Simulation summary

Crystal  System  Method  Remark  Result
adsorbate-free GaN(10-10)  ordered monolayer of the carboxylic acid C12H24O2 (R-COOH → RCOO* + H*, R = undecyl, H* on a surface anion), 2.43 molecules/nm², 2 per cell  rev-vdW-DF2  not checked against measurements  reaction energy per molecule (from the uncoated surface and the gas, negative if favourable) -4.15 eV; reaction energy per area (from the uncoated surface and the gas, negative if favourable) -10.1 eV/nm²
bare Cu(110)  ordered monolayer of the carboxylic acid C11H5F17O2 (R-COOH → RCOO* + ½ H2, R = 1H,1H,2H,2H-perfluorodecyl), 2.79 molecules per nm², 1 per cell  r2SCAN+rVV10 on rev-vdW-DF2 geometries  not checked against measurements; a thicker slab binds a little more weakly  reaction energy per molecule (from the uncoated surface and the gas, negative if favourable) -2.21 eV
adsorbate-free AlN(10-10)  ordered monolayer of the phosphonic acid C6H6F9O3P (R-PO(OH)2 → RPO3H* + H*, R = 1H,1H,2H,2H-perfluorohexyl, H* on a surface anion), 2.59 molecules/nm², 2 per cell  rev-vdW-DF2  not checked against measurements; protons moved, so the layer isn't quite the equation's product  reaction energy per molecule (from the uncoated surface and the gas, negative if favourable) -6.84 eV; reaction energy per area (from the uncoated surface and the gas, negative if favourable) -17.7 eV/nm²
bare ZrN(100)  ordered monolayer of the phosphonic acid C8H19O3P (R-PO(OH)2 → RPO3H* + ½ H2, R = octyl), 3.82 molecules per nm², 2 per cell  r2SCAN+rVV10 on rev-vdW-DF2 geometries  not checked against measurements  reaction energy per molecule (from the uncoated surface and the gas, negative if favourable) -4.76 eV; work function of the uncoated surface 2.29 eV
hydroxylated wurtzite ZnO(0001), with 5.6 bridging OH per nm²  ordered monolayer of the silanetriol C10H7F17O3Si (O-H* + R-Si(OH)3 → O-Si(OH)2R* + H2O, R = 1H,1H,2H,2H-perfluorodecyl), 3.7 molecules/nm², 2 per cell  optB88-vdW on rev-vdW-DF2 geometries  not checked against measurements; the polar slab has an unscreened field; the silanes aren't cross-linked; protons moved, so the layer isn't quite the equation's product; includes a rearrangement of the surface  reaction energy per molecule (from the uncoated surface and the gas, negative if favourable) -2.54 eV
adsorbate-free Al(111) surface  ordered monolayer of the phosphonic acid C12H24F3O3P (R-PO(OH)2 → RPO3H* + ½ H2, R = 12,12,12-trifluorododecyl), 4.84 molecules/nm², 1 per cell  r2SCAN+rVV10 on rev-vdW-DF2 geometries  not checked against measurements; a thicker slab binds a little more weakly  reaction energy per molecule (from the uncoated surface and the gas, negative if favourable) -3.48 eV
pristine (110) surface of rutile TiO2  ordered monolayer of the alcohol C8H18O (R-OH → RO* + H*, R = octyl, H* on a surface anion), 3.49 molecules/nm², 2 per cell  rev-vdW-DF2  not checked against measurements; sensitive to the slab's thickness; protons moved, so the layer isn't quite the equation's product  reaction energy per molecule (from the uncoated surface and the gas, negative if favourable) -1.79 eV; reaction energy per area (from the uncoated surface and the gas, negative if favourable) -6.2 eV/nm²
uncovered β-Ga2O3 (010) surface  ordered monolayer of the alcohol C8H18O (R-OH → RO* + H*, R = octyl, H* on a surface anion), 2.91 molecules/nm², 2 per cell  rev-vdW-DF2  not checked against measurements; the uncoated surface has a lower, rebuilt form; includes a rearrangement of the surface  reaction energy per molecule (from the uncoated surface and the gas, negative if favourable) -2.49 eV; reaction energy per area (from the uncoated surface and the gas, negative if favourable) -7.2 eV/nm²
pristine (110) surface of rutile SnO2  ordered monolayer of the carboxylic acid C13H23F3O2 (R-COOH → RCOO* + H*, R = 12,12,12-trifluorododecyl, H* on a surface anion), 2.33 molecules/nm², 1 per cell  optB88-vdW on rev-vdW-DF2 geometries  not checked against measurements; sensitive to the slab's thickness  reaction energy per molecule (from the uncoated surface and the gas, negative if favourable) -3.94 eV
bare Rh(111)  ordered monolayer of the sulfonic acid C8H18O3S (R-SO3H → RSO3* + ½ H2, R = octyl), 4.6 molecules per nm², 2 per cell  BEEF-vdW on rev-vdW-DF2 geometries  not checked against measurements  reaction energy per molecule (from the uncoated surface and the gas, negative if favourable) -1.17 eV; work function of the uncoated surface 5.36 eV
H/Ge(111) (1 ML, on-top sites)  ordered monolayer of the alkene C12H7F17 (Ge-H* + R-CH=CH2 → Ge-CH2CH2R*, R = 1H,1H,2H,2H-perfluorodecyl), 3.61 molecules/nm², 2 per cell  BEEF-vdW on rev-vdW-DF2 geometries  not checked against measurements  reaction energy per molecule (from the uncoated surface and the gas, negative if favourable) -1.88 eV
bare (001) surface of the monoclinic polymorph of ZrO2  ordered monolayer of the alcohol C4H10O (R-OH → RO* + H*, R = butyl, H* on a surface anion), 2.48 molecules/nm², 2 per cell  BEEF-vdW on rev-vdW-DF2 geometries  not checked against measurements; the surface may rebuild to a lower form  reaction energy per molecule (from the uncoated surface and the gas, negative if favourable) -1.70 eV